Relaxed structures from a DFT study of these cases:
- tricarbonyl(cycloheptatriene)molybdenum adsorbed on a full inhibitor layer of acetic acid (bound by AcOH → C2H3O* + O* + ½ H2; 3.9 per nm²) on bare Mo(110)
- the reaction Mo(cht)(CO)3 → Mo(cht)(CO)2* + CO* (Mo(cht)(CO)3 = tricarbonyl(cycloheptatriene)molybdenum) at a full inhibitor layer of acetic acid (bound by AcOH → C2H3O* + O* + ½ H2; 3.9 per nm²) on bare Mo(110)
- the reaction [O]* + Mo(cht)(CO)3 → [O]Mo(cht)(CO)2* + CO (Mo(cht)(CO)3 = tricarbonyl(cycloheptatriene)molybdenum) at a full inhibitor layer of acetic acid (bound by AcOH → C2H3O* + O* + ½ H2; 3.9 per nm²) on bare Mo(110)
- tricarbonyl(cycloheptatriene)molybdenum adsorbed on a full inhibitor layer of acetic acid (bound by AcOH → C2H3O* + O* + ½ H2; 3.9 per nm²), less one molecule per cell, on bare Mo(110)
- the reaction Mo(cht)(CO)3 → Mo(cht)(CO)2* + CO* (Mo(cht)(CO)3 = tricarbonyl(cycloheptatriene)molybdenum) at a full inhibitor layer of acetic acid (bound by AcOH → C2H3O* + O* + ½ H2; 3.9 per nm²), less one molecule per cell, on bare Mo(110)

They can include metastable forms and reference structures, such as a clean host or a free molecule. Learned potentials proposed many of the starting structures, and made any amorphous part.

A slab (C21H26Mo89O14), relaxed in r2SCAN+rVV10 with the first 44 atoms held:
150
Lattice="12.9631 0 0 -6.1003 11.8623 0 0 0 27.5" pbc="T T F"
Mo 6.482 0 6
Mo 9.15 0.539 6
Mo 11.819 1.078 6
Mo 1.525 1.618 6
Mo 4.194 2.157 6
Mo 6.863 2.696 6
Mo 9.532 3.235 6
Mo -0.762 3.774 6
Mo 1.906 4.314 6
Mo 4.575 4.853 6
Mo 7.244 5.392 6
Mo -3.05 5.931 6
Mo -0.381 6.47 6
Mo 2.288 7.01 6
Mo 4.957 7.549 6
Mo 7.625 8.088 6
Mo -2.669 8.627 6
Mo 0 9.166 6
Mo 2.669 9.706 6
Mo 5.338 10.245 6
Mo -4.957 10.784 6
Mo -2.288 11.323 6
Mo 0 0 8.223
Mo 2.669 0.539 8.223
Mo 5.338 1.078 8.223
Mo 8.007 1.618 8.223
Mo 10.676 2.157 8.223
Mo 0.381 2.696 8.223
Mo 3.05 3.235 8.223
Mo 5.719 3.774 8.223
Mo 8.388 4.314 8.223
Mo -1.906 4.853 8.223
Mo 0.763 5.392 8.223
Mo 3.431 5.931 8.223
Mo 6.1 6.47 8.223
Mo 8.769 7.01 8.223
Mo -1.525 7.549 8.223
Mo 1.144 8.088 8.223
Mo 3.813 8.627 8.223
Mo 6.482 9.166 8.223
Mo -3.813 9.706 8.223
Mo -1.144 10.245 8.223
Mo 1.525 10.784 8.223
Mo 4.194 11.323 8.223
Mo 6.86 2.706 10.439
Mo 1.898 4.324 10.434
Mo 4.605 4.854 10.437
Mo 9.892 5.929 10.443
Mo 2.322 7.007 10.421
Mo 0.022 9.158 10.381
Mo 0.382 11.834 10.416
Mo 9.149 0.56 10.474
Mo 11.829 1.079 10.473
Mo 1.538 1.634 10.456
Mo 4.184 2.167 10.457
Mo 9.516 3.255 10.513
Mo -0.764 3.763 10.453
Mo 7.263 5.419 10.464
Mo -0.389 6.48 10.457
Mo 4.982 7.55 10.519
Mo 7.621 8.104 10.47
Mo -2.652 8.644 10.509
Mo 2.692 9.714 10.455
Mo 5.331 10.263 10.462
Mo -4.92 10.795 10.468
Mo -2.295 11.337 10.49
Mo 0.775 5.434 12.527
Mo 0.019 0.142 12.568
Mo 5.39 1.083 12.62
Mo 3.103 3.286 12.625
Mo 5.726 3.806 12.588
Mo -1.525 7.588 12.631
Mo 1.198 8.099 12.6
Mo 3.89 8.625 12.642
Mo 1.474 10.731 12.609
Mo 2.688 0.651 12.744
Mo 7.964 1.563 12.676
Mo 10.679 2.202 12.685
Mo 0.281 2.807 12.712
Mo 8.399 4.244 12.681
Mo -1.834 4.937 12.67
Mo 3.387 5.907 12.674
Mo 6.024 6.433 12.728
Mo 8.82 7.09 12.738
Mo 6.573 9.261 12.697
Mo -3.922 9.825 12.731
Mo -1.11 10.277 12.738
Mo 4.217 11.28 12.745
O 8.698 0.018 13.828
O 1.818 6.594 13.805
O 9.105 2.734 13.872
O -0.261 4.38 13.899
O 4.956 9.775 13.874
O 4.431 7.038 13.977
C 4.691 2.368 14.143
O 9.475 5.462 14.12
O 7.164 7.673 14.107
O 11.492 0.603 14.153
C -0.505 1.575 14.248
C -2.483 6.435 14.224
O -0.326 8.625 14.159
C 0.622 9.637 14.237
O 3.307 2.128 14.318
C 8.167 8.634 14.292
O -3.462 11.15 14.346
C -2.089 11.205 14.332
H 6.435 2.476 15.409
C 5.402 2.826 15.397
H 5.419 3.918 15.504
H 1.432 5.233 15.519
C 1.138 9.859 15.63
H 5.539 0.011 15.723
C -0.067 1.809 15.659
H 0.784 2.489 15.697
C -2.062 6.578 15.656
C -4.518 8.87 15.744
H 1.534 10.868 15.735
C -1.601 11.56 15.706
H -1.545 7.52 15.827
H 1.964 9.166 15.821
H -1.375 5.76 15.902
H -3.505 9.239 15.888
H 3.863 0.478 16.13
H 0.211 0.856 16.123
H 7.752 9.623 16.131
H -0.893 2.244 16.231
H 3.057 3.707 16.2
Mo 4.347 6.649 16.247
H 4.889 2.424 16.275
H -2.933 6.499 16.31
H 8.302 7.951 16.311
H -1.709 10.674 16.345
C 2.01 5.552 16.378
C 6.205 6.218 16.358
H 0.906 7.311 16.36
H 0.362 9.68 16.378
O 7.307 5.873 16.536
C 4.954 8.513 16.451
C 3.049 4.646 16.74
O 5.319 9.556 16.795
C 1.695 6.782 16.881
C 4.061 4.837 17.693
H 4.778 4.029 17.795
C 2.187 7.369 18.17
H 1.945 8.434 18.186
C 3.685 7.225 18.332
C 4.364 5.999 18.441
H 4.164 8.051 18.849
H 5.302 5.975 18.986
H 1.666 6.921 19.029

A slab (C20H23Mo89O13), relaxed in r2SCAN+rVV10 with the first 44 atoms held:
145
Lattice="12.9631 0 0 -6.1003 11.8623 0 0 0 27.5" pbc="T T F"
Mo 6.482 0 6
Mo 9.15 0.539 6
Mo 11.819 1.078 6
Mo 1.525 1.618 6
Mo 4.194 2.157 6
Mo 6.863 2.696 6
Mo 9.532 3.235 6
Mo -0.762 3.774 6
Mo 1.906 4.314 6
Mo 4.575 4.853 6
Mo 7.244 5.392 6
Mo -3.05 5.931 6
Mo -0.381 6.47 6
Mo 2.288 7.01 6
Mo 4.957 7.549 6
Mo 7.625 8.088 6
Mo -2.669 8.627 6
Mo 0 9.166 6
Mo 2.669 9.706 6
Mo 5.338 10.245 6
Mo -4.957 10.784 6
Mo -2.288 11.323 6
Mo 0 0 8.223
Mo 2.669 0.539 8.223
Mo 5.338 1.078 8.223
Mo 8.007 1.618 8.223
Mo 10.676 2.157 8.223
Mo 0.381 2.696 8.223
Mo 3.05 3.235 8.223
Mo 5.719 3.774 8.223
Mo 8.388 4.314 8.223
Mo -1.906 4.853 8.223
Mo 0.763 5.392 8.223
Mo 3.431 5.931 8.223
Mo 6.1 6.47 8.223
Mo 8.769 7.01 8.223
Mo -1.525 7.549 8.223
Mo 1.144 8.088 8.223
Mo 3.813 8.627 8.223
Mo 6.482 9.166 8.223
Mo -3.813 9.706 8.223
Mo -1.144 10.245 8.223
Mo 1.525 10.784 8.223
Mo 4.194 11.323 8.223
Mo 1.525 1.592 10.449
Mo 4.161 2.17 10.447
Mo 6.833 2.736 10.426
Mo -0.758 3.716 10.443
Mo 1.888 4.321 10.421
Mo 7.262 5.415 10.438
Mo 9.921 5.89 10.389
Mo 7.64 8.072 10.45
Mo -2.637 8.604 10.441
Mo 0.04 9.156 10.375
Mo 0.378 11.844 10.379
Mo 9.121 0.569 10.495
Mo 11.787 1.037 10.524
Mo 9.504 3.253 10.478
Mo 4.595 4.874 10.45
Mo -0.365 6.454 10.451
Mo 2.344 7.039 10.49
Mo 5.009 7.56 10.519
Mo 2.697 9.739 10.516
Mo 5.332 10.253 10.542
Mo -4.929 10.747 10.47
Mo -2.283 11.323 10.472
Mo 5.336 1.118 12.588
Mo 7.878 1.632 12.617
Mo 0.285 2.716 12.648
Mo 3.054 3.27 12.595
Mo 5.701 3.83 12.571
Mo -1.846 4.86 12.605
Mo 0.771 5.384 12.561
Mo -1.521 7.582 12.551
Mo -3.786 9.706 12.641
Mo -1.164 10.257 12.595
Mo 1.397 10.749 12.587
Mo 2.629 0.604 12.733
Mo 8.363 4.328 12.666
Mo 3.366 5.928 12.669
Mo 8.897 6.966 12.69
Mo 1.079 8.048 12.672
Mo 6.698 9.093 12.744
Mo -6.07 11.857 12.681
Mo 10.653 2.187 12.761
Mo 6.047 6.469 12.758
Mo 3.889 8.802 12.849
Mo 3.965 11.37 13.138
O 8.98 2.818 13.813
O -0.285 4.285 13.848
O 8.292 0.204 13.903
O 1.776 6.507 13.869
O 4.474 7.017 13.878
C 4.578 2.371 14.115
C -2.384 6.371 14.138
C 12.261 1.354 14.199
O 9.578 5.401 14.168
C 5.236 10.167 14.234
C -2.244 10.961 14.231
O 3.22 2.053 14.285
C 8.125 8.078 14.27
C 2.355 9.303 14.315
O 6.549 10.486 14.309
O -3.602 11.059 14.319
O 10.925 1.029 14.435
O 6.796 7.727 14.363
O 1.063 9.423 14.391
H 5.991 3.739 15.058
H 0.961 2.213 15.306
C 5.17 3.05 15.325
C -0.019 1.76 15.478
C -1.726 6.557 15.475
H -1.099 7.454 15.48
H -3.23 8.707 15.547
H -0.485 11.152 15.491
C -4.304 8.55 15.589
Mo 3.836 9.571 15.638
C -1.573 11.162 15.567
H -1.082 5.693 15.671
H 4.404 3.619 15.861
H -4.776 9.493 15.878
H 4.199 0.253 15.994
H 5.623 2.314 15.999
H -0.647 2.458 16.039
H 0.143 0.856 16.08
H 3.38 6.524 16.104
C 3.236 11.408 16.14
H -2.469 6.632 16.272
H 5.641 7.09 16.293
H 8.437 7.791 16.349
H -1.888 10.367 16.253
O 8.981 0.527 16.621
H 1.514 7.837 16.602
C 3.589 7.429 16.66
C 4.953 7.774 16.769
C 2.45 8.192 17.024
H 6.549 9.149 16.953
C 5.512 8.994 17.221
C 2.441 9.415 17.67
H 1.486 9.926 17.724
C 4.831 10.062 17.792
H 5.396 10.975 17.938
C 3.547 9.906 18.576
H 3.262 10.878 18.978
H 3.686 9.23 19.428

A slab (C20H23Mo89O13), relaxed in r2SCAN+rVV10 with the first 44 atoms held:
145
Lattice="12.9631 0 0 -6.1003 11.8623 0 0 0 27.5" pbc="T T F"
Mo 6.482 0 6
Mo 9.15 0.539 6
Mo 11.819 1.078 6
Mo 1.525 1.618 6
Mo 4.194 2.157 6
Mo 6.863 2.696 6
Mo 9.532 3.235 6
Mo -0.762 3.774 6
Mo 1.906 4.314 6
Mo 4.575 4.853 6
Mo 7.244 5.392 6
Mo -3.05 5.931 6
Mo -0.381 6.47 6
Mo 2.288 7.01 6
Mo 4.957 7.549 6
Mo 7.625 8.088 6
Mo -2.669 8.627 6
Mo 0 9.166 6
Mo 2.669 9.706 6
Mo 5.338 10.245 6
Mo -4.957 10.784 6
Mo -2.288 11.323 6
Mo 0 0 8.223
Mo 2.669 0.539 8.223
Mo 5.338 1.078 8.223
Mo 8.007 1.618 8.223
Mo 10.676 2.157 8.223
Mo 0.381 2.696 8.223
Mo 3.05 3.235 8.223
Mo 5.719 3.774 8.223
Mo 8.388 4.314 8.223
Mo -1.906 4.853 8.223
Mo 0.763 5.392 8.223
Mo 3.431 5.931 8.223
Mo 6.1 6.47 8.223
Mo 8.769 7.01 8.223
Mo -1.525 7.549 8.223
Mo 1.144 8.088 8.223
Mo 3.813 8.627 8.223
Mo 6.482 9.166 8.223
Mo -3.813 9.706 8.223
Mo -1.144 10.245 8.223
Mo 1.525 10.784 8.223
Mo 4.194 11.323 8.223
Mo 6.832 2.728 10.443
Mo -0.758 3.721 10.445
Mo 1.89 4.323 10.426
Mo 7.259 5.414 10.446
Mo 9.919 5.896 10.393
Mo 7.642 8.066 10.445
Mo 0.035 9.163 10.378
Mo 0.38 11.842 10.393
Mo 9.115 0.58 10.481
Mo 11.793 1.044 10.523
Mo 1.527 1.593 10.451
Mo 4.164 2.171 10.453
Mo 9.504 3.257 10.488
Mo 4.593 4.871 10.453
Mo -0.367 6.46 10.454
Mo 2.337 7.042 10.488
Mo 5.002 7.556 10.513
Mo -2.642 8.607 10.45
Mo 2.681 9.735 10.493
Mo 5.34 10.249 10.49
Mo -4.928 10.751 10.465
Mo -2.277 11.326 10.478
Mo 5.366 1.124 12.621
Mo 0.281 2.725 12.642
Mo 3.061 3.268 12.606
Mo 5.695 3.831 12.583
Mo -1.862 4.892 12.615
Mo 0.764 5.383 12.565
Mo -1.516 7.604 12.562
Mo -1.164 10.275 12.599
Mo 1.451 10.715 12.614
Mo 2.634 0.603 12.733
Mo 7.875 1.599 12.66
Mo 8.346 4.332 12.681
Mo 3.353 5.924 12.679
Mo 8.872 6.977 12.713
Mo 1.073 8.066 12.664
Mo 3.897 8.777 12.746
Mo 6.684 9.093 12.726
Mo -3.802 9.712 12.651
Mo -6.064 11.844 12.668
Mo 10.623 2.27 12.767
Mo 6.029 6.469 12.776
Mo 4.06 11.427 12.84
O 8.968 2.82 13.843
O -0.296 4.291 13.848
O 8.511 0.103 13.866
O 1.77 6.513 13.855
O 4.437 7.052 13.941
C 4.58 2.363 14.148
C 5.103 10.104 14.06
C -0.696 1.357 14.166
O 9.58 5.418 14.171
C -2.4 6.41 14.151
C -2.28 10.928 14.238
O 10.938 0.964 14.311
O 3.217 2.035 14.282
C 8.055 8.076 14.292
O 6.391 10.473 14.282
O -3.631 11.063 14.325
O 6.718 7.74 14.378
O 1.22 9.365 14.519
C 2.439 9.072 14.606
H 6.009 3.637 15.178
H 0.891 2.205 15.375
C 5.125 3.018 15.392
C -0.091 1.739 15.489
C -1.759 6.613 15.493
H -1.142 7.516 15.499
Mo 4.074 8.639 15.457
H -0.513 11.034 15.496
C 8.56 8.551 15.62
H -3.351 8.817 15.579
C -1.599 11.089 15.574
H -1.107 5.758 15.703
H 4.363 3.642 15.869
H 4.214 0.192 16.004
H -0.755 2.422 16.027
H 7.98 9.412 15.966
H 0.038 0.829 16.087
H 5.462 2.257 16.107
H 2.92 6.169 16.214
H -2.509 6.685 16.283
H 8.435 7.736 16.342
H -1.946 10.307 16.258
H 5.339 6.289 16.371
C 3.983 10.381 16.382
C 3.35 6.961 16.818
H 1.533 8.006 16.773
C 4.763 7.021 16.933
O 3.923 11.398 16.911
C 2.543 8.069 17.173
H 6.529 8.074 17.346
C 5.465 8.066 17.549
H 2.006 9.76 18.359
C 2.55 8.814 18.487
C 5.071 8.835 18.718
H 1.916 8.233 19.175
C 3.841 9.116 19.164
H 5.907 9.227 19.291
H 3.755 9.696 20.077

A slab (C10H15Mo88O10), relaxed in r2SCAN+rVV10 with the first 44 atoms held:
123
Lattice="12.9631 0 0 -6.1003 11.8623 0 0 0 25" pbc="T T F"
Mo 6.482 0 6
Mo 9.15 0.539 6
Mo 11.819 1.078 6
Mo 1.525 1.618 6
Mo 4.194 2.157 6
Mo 6.863 2.696 6
Mo 9.532 3.235 6
Mo -0.762 3.774 6
Mo 1.906 4.314 6
Mo 4.575 4.853 6
Mo 7.244 5.392 6
Mo -3.05 5.931 6
Mo -0.381 6.47 6
Mo 2.288 7.01 6
Mo 4.957 7.549 6
Mo 7.625 8.088 6
Mo -2.669 8.627 6
Mo 0 9.166 6
Mo 2.669 9.706 6
Mo 5.338 10.245 6
Mo -4.957 10.784 6
Mo -2.288 11.323 6
Mo 0 0 8.223
Mo 2.669 0.539 8.223
Mo 5.338 1.078 8.223
Mo 8.007 1.618 8.223
Mo 10.676 2.157 8.223
Mo 0.381 2.696 8.223
Mo 3.05 3.235 8.223
Mo 5.719 3.774 8.223
Mo 8.388 4.314 8.223
Mo -1.906 4.853 8.223
Mo 0.763 5.392 8.223
Mo 3.431 5.931 8.223
Mo 6.1 6.47 8.223
Mo 8.769 7.01 8.223
Mo -1.525 7.549 8.223
Mo 1.144 8.088 8.223
Mo 3.813 8.627 8.223
Mo 6.482 9.166 8.223
Mo -3.813 9.706 8.223
Mo -1.144 10.245 8.223
Mo 1.525 10.784 8.223
Mo 4.194 11.323 8.223
Mo 1.54 1.616 10.44
Mo 1.892 4.32 10.437
Mo 9.904 5.906 10.418
Mo 0.023 9.15 10.361
Mo 5.346 10.271 10.445
Mo -4.909 10.768 10.431
Mo 0.388 11.822 10.413
Mo 9.164 0.564 10.52
Mo 11.815 1.067 10.476
Mo 4.176 2.164 10.466
Mo 6.852 2.715 10.463
Mo 9.508 3.257 10.5
Mo -0.759 3.731 10.458
Mo 4.601 4.861 10.456
Mo 7.256 5.425 10.464
Mo -0.381 6.451 10.466
Mo 2.309 7.022 10.453
Mo 4.974 7.559 10.502
Mo 7.613 8.099 10.489
Mo -2.648 8.615 10.482
Mo 2.691 9.717 10.464
Mo -2.278 11.331 10.482
Mo 0.031 0.031 12.575
Mo 5.395 1.086 12.65
Mo 0.286 2.729 12.639
Mo 3.078 3.257 12.613
Mo 5.715 3.83 12.592
Mo 0.765 5.384 12.581
Mo -1.499 7.601 12.598
Mo 1.131 8.072 12.621
Mo 3.904 8.716 12.616
Mo -1.121 10.249 12.639
Mo 1.454 10.698 12.56
Mo 2.64 0.585 12.737
Mo 7.902 1.559 12.689
Mo 8.372 4.314 12.696
Mo -1.855 4.878 12.652
Mo 3.376 5.895 12.68
Mo 8.892 6.985 12.719
Mo 6.574 9.266 12.673
Mo -3.898 9.76 12.679
Mo 10.648 2.203 12.776
Mo 6.046 6.504 12.763
Mo 4.155 11.303 12.776
O 1.814 6.593 13.815
O 4.418 7.169 13.806
O 2.481 11.845 13.822
O 8.994 2.784 13.856
O -0.279 4.281 13.871
C 4.597 2.361 14.14
C 12.255 1.181 14.19
O 9.551 5.44 14.206
C -2.41 6.411 14.184
O 6.675 7.927 14.248
C 8.036 8.259 14.219
O 10.917 0.831 14.319
O 3.236 2.029 14.286
C -2.109 10.977 14.316
O -3.47 11.063 14.343
H 6.022 3.676 15.132
H 0.867 2.102 15.361
C 5.153 3.041 15.366
C -0.133 1.682 15.488
C -1.792 6.628 15.533
H -1.139 7.505 15.527
C 8.473 8.609 15.615
H -0.429 11.26 15.649
H -3.437 8.871 15.659
C -1.518 11.228 15.675
H 4.391 3.66 15.848
H -1.183 5.755 15.79
H -0.787 2.433 15.941
H 7.884 9.445 16.003
H 4.188 0.3 16.085
H 5.52 2.295 16.081
H -0.047 0.833 16.176
H -2.56 6.759 16.298
H 8.291 7.743 16.262
H -1.833 10.422 16.349

A slab (C20H23Mo89O13), relaxed in r2SCAN+rVV10 with the first 44 atoms held:
145
Lattice="12.9631 0 0 -6.1003 11.8623 0 0 0 27.5" pbc="T T F"
Mo 6.482 0 6
Mo 9.15 0.539 6
Mo 11.819 1.078 6
Mo 1.525 1.618 6
Mo 4.194 2.157 6
Mo 6.863 2.696 6
Mo 9.532 3.235 6
Mo -0.762 3.774 6
Mo 1.906 4.314 6
Mo 4.575 4.853 6
Mo 7.244 5.392 6
Mo -3.05 5.931 6
Mo -0.381 6.47 6
Mo 2.288 7.01 6
Mo 4.957 7.549 6
Mo 7.625 8.088 6
Mo -2.669 8.627 6
Mo 0 9.166 6
Mo 2.669 9.706 6
Mo 5.338 10.245 6
Mo -4.957 10.784 6
Mo -2.288 11.323 6
Mo 0 0 8.223
Mo 2.669 0.539 8.223
Mo 5.338 1.078 8.223
Mo 8.007 1.618 8.223
Mo 10.676 2.157 8.223
Mo 0.381 2.696 8.223
Mo 3.05 3.235 8.223
Mo 5.719 3.774 8.223
Mo 8.388 4.314 8.223
Mo -1.906 4.853 8.223
Mo 0.763 5.392 8.223
Mo 3.431 5.931 8.223
Mo 6.1 6.47 8.223
Mo 8.769 7.01 8.223
Mo -1.525 7.549 8.223
Mo 1.144 8.088 8.223
Mo 3.813 8.627 8.223
Mo 6.482 9.166 8.223
Mo -3.813 9.706 8.223
Mo -1.144 10.245 8.223
Mo 1.525 10.784 8.223
Mo 4.194 11.323 8.223
Mo 1.529 1.589 10.448
Mo 6.83 2.725 10.439
Mo -0.763 3.715 10.444
Mo 1.894 4.314 10.429
Mo 7.253 5.417 10.442
Mo 9.924 5.897 10.392
Mo 7.656 8.061 10.444
Mo -2.636 8.603 10.449
Mo 0.043 9.158 10.378
Mo 0.385 11.843 10.392
Mo 9.113 0.581 10.481
Mo 11.791 1.062 10.494
Mo 4.161 2.168 10.453
Mo 9.495 3.269 10.485
Mo 4.596 4.871 10.452
Mo -0.361 6.456 10.453
Mo 2.339 7.038 10.483
Mo 5.002 7.568 10.536
Mo 2.687 9.731 10.518
Mo 5.33 10.248 10.506
Mo -4.922 10.744 10.463
Mo -2.277 11.322 10.476
Mo 5.352 1.101 12.613
Mo 0.29 2.691 12.635
Mo 3.072 3.26 12.614
Mo 5.679 3.826 12.583
Mo -1.848 4.9 12.621
Mo 0.77 5.357 12.551
Mo -1.52 7.595 12.567
Mo -1.147 10.259 12.59
Mo 1.437 10.72 12.642
Mo -6.088 11.844 12.615
Mo 2.643 0.593 12.745
Mo 7.842 1.634 12.664
Mo 8.338 4.352 12.676
Mo 3.369 5.932 12.657
Mo 8.91 6.955 12.729
Mo 1.089 8.049 12.662
Mo -3.787 9.732 12.661
Mo 10.588 2.308 12.773
Mo 6.024 6.437 12.8
Mo 6.792 8.964 12.75
Mo 3.976 11.602 12.793
Mo 3.883 8.853 12.864
C 5.349 10.31 13.465
O -0.285 4.268 13.843
O 1.768 6.484 13.832
O 8.444 0.14 13.897
O 8.938 2.85 13.851
O 4.432 7.061 13.961
C 12.215 1.33 14.135
C 4.59 2.34 14.148
O 9.6 5.406 14.182
C -2.376 6.397 14.17
O 6.428 10.458 14.232
O 10.88 1.001 14.34
O 3.219 2.033 14.291
C 8.078 8.012 14.337
C -2.2 10.954 14.25
O -3.559 11.05 14.334
O 6.748 7.656 14.415
O 1.162 9.49 14.449
C 2.381 9.075 14.462
H 6.029 3.558 15.228
H 0.904 2.153 15.286
C -0.082 1.705 15.434
C 5.19 2.875 15.423
C -1.751 6.587 15.521
H -1.097 7.464 15.524
H -0.452 11.153 15.52
Mo 3.663 8.128 15.637
H -3.372 8.821 15.646
C -1.539 11.135 15.592
C 8.546 8.526 15.667
H -1.147 5.702 15.75
H 4.203 0.203 16.046
H 0.053 0.791 16.023
H 5.607 2.056 16.021
H -0.714 2.399 15.996
H 4.436 3.393 16.022
H 3.028 5.035 15.951
H 7.936 9.379 15.981
H 1.141 6.348 16.246
C 4.622 9.748 16.195
H 5.282 5.648 16.339
H -2.51 6.702 16.297
H -1.838 10.314 16.253
H 8.417 7.726 16.405
C 3.179 5.933 16.543
C 2.046 6.734 16.699
O 5.145 10.648 16.701
C 4.544 6.239 16.876
H 1.084 8.628 16.945
C 2 8.084 17.152
C 5.017 7.256 17.66
H 6.09 7.406 17.69
C 3.07 8.774 17.76
H 2.875 9.812 18.003
C 4.147 8.078 18.575
H 4.758 8.833 19.068
H 3.705 7.45 19.358

A slab (C20H23Mo89O13), relaxed in r2SCAN+rVV10 with the first 44 atoms held:
145
Lattice="12.9631 0 0 -6.1003 11.8623 0 0 0 27.5" pbc="T T F"
Mo 6.482 0 6
Mo 9.15 0.539 6
Mo 11.819 1.078 6
Mo 1.525 1.618 6
Mo 4.194 2.157 6
Mo 6.863 2.696 6
Mo 9.532 3.235 6
Mo -0.762 3.774 6
Mo 1.906 4.314 6
Mo 4.575 4.853 6
Mo 7.244 5.392 6
Mo -3.05 5.931 6
Mo -0.381 6.47 6
Mo 2.288 7.01 6
Mo 4.957 7.549 6
Mo 7.625 8.088 6
Mo -2.669 8.627 6
Mo 0 9.166 6
Mo 2.669 9.706 6
Mo 5.338 10.245 6
Mo -4.957 10.784 6
Mo -2.288 11.323 6
Mo 0 0 8.223
Mo 2.669 0.539 8.223
Mo 5.338 1.078 8.223
Mo 8.007 1.618 8.223
Mo 10.676 2.157 8.223
Mo 0.381 2.696 8.223
Mo 3.05 3.235 8.223
Mo 5.719 3.774 8.223
Mo 8.388 4.314 8.223
Mo -1.906 4.853 8.223
Mo 0.763 5.392 8.223
Mo 3.431 5.931 8.223
Mo 6.1 6.47 8.223
Mo 8.769 7.01 8.223
Mo -1.525 7.549 8.223
Mo 1.144 8.088 8.223
Mo 3.813 8.627 8.223
Mo 6.482 9.166 8.223
Mo -3.813 9.706 8.223
Mo -1.144 10.245 8.223
Mo 1.525 10.784 8.223
Mo 4.194 11.323 8.223
Mo 6.828 2.724 10.446
Mo 1.889 4.307 10.424
Mo 4.6 4.857 10.44
Mo 9.928 5.899 10.394
Mo 2.334 7.017 10.433
Mo 7.662 8.065 10.442
Mo 0.041 9.16 10.394
Mo 0.365 11.832 10.434
Mo 9.106 0.586 10.47
Mo 11.787 1.064 10.497
Mo 1.519 1.586 10.451
Mo 4.162 2.158 10.458
Mo 9.496 3.276 10.49
Mo -0.76 3.721 10.45
Mo 7.245 5.424 10.455
Mo -0.357 6.457 10.462
Mo 5.001 7.57 10.521
Mo -2.617 8.627 10.477
Mo 2.687 9.733 10.482
Mo 5.355 10.268 10.463
Mo -4.922 10.75 10.469
Mo -2.286 11.319 10.494
Mo 5.328 1.126 12.639
Mo 0.281 2.686 12.642
Mo 3.055 3.26 12.595
Mo 5.673 3.833 12.595
Mo -1.835 4.911 12.637
Mo 0.785 5.352 12.556
Mo 3.396 5.93 12.619
Mo -1.488 7.593 12.589
Mo 1.197 8.057 12.648
Mo 3.96 8.816 12.64
Mo 1.427 10.776 12.629
Mo 6.859 11.808 12.632
Mo 2.638 0.593 12.744
Mo 7.84 1.659 12.671
Mo 8.333 4.365 12.678
Mo 8.912 6.974 12.726
Mo 6.793 8.978 12.746
Mo -3.786 9.731 12.655
Mo 10.584 2.326 12.762
Mo 6.003 6.439 12.791
Mo -1.1 10.225 12.759
Mo 3.98 11.581 12.762
C 5.306 10.274 13.5
O 8.485 0.146 13.875
O 8.947 2.864 13.851
O -0.278 4.269 13.851
O 1.828 6.458 13.889
O 4.302 7.201 13.926
C 12.211 1.324 14.127
C 4.551 2.408 14.154
O 9.602 5.401 14.164
C -2.407 6.425 14.177
O 10.871 0.997 14.304
O 3.188 2.069 14.289
C 8.047 8.012 14.336
O 6.367 10.435 14.277
O -3.585 11.045 14.308
C -2.212 11.07 14.334
O 6.719 7.642 14.395
C 1.244 9.214 14.483
O 0.459 10.199 14.59
H 5.954 3.713 15.185
Mo 2.664 7.992 15.189
H 0.888 2.114 15.316
C -0.108 1.681 15.442
C 5.096 3.058 15.4
C -1.851 6.641 15.549
H -1.287 7.577 15.591
C 8.49 8.544 15.667
H -3.431 8.853 15.659
C -1.748 11.459 15.714
H -0.705 11.759 15.747
H -1.176 5.809 15.78
H 4.319 3.651 15.893
C 3.65 9.562 15.859
H 0.001 0.762 16.03
H -0.739 2.384 15.995
H 7.864 9.392 15.959
H 3.713 0.402 16.086
H 5.463 2.298 16.099
H 2.35 5.407 16.236
H -2.642 6.664 16.3
O 4.177 10.472 16.326
H 8.353 7.754 16.414
H -1.877 10.599 16.382
H 4.61 6.092 16.487
H 0.456 6.91 16.607
C 2.542 6.353 16.737
C 1.443 7.253 16.881
C 3.874 6.736 16.962
H 0.841 9.268 17.042
C 1.689 8.612 17.228
C 4.426 7.572 18.016
H 5.467 7.362 18.244
C 2.46 9.086 18.444
H 2.529 10.18 18.413
C 3.824 8.551 18.7
H 1.818 8.874 19.312
H 4.393 9.065 19.468
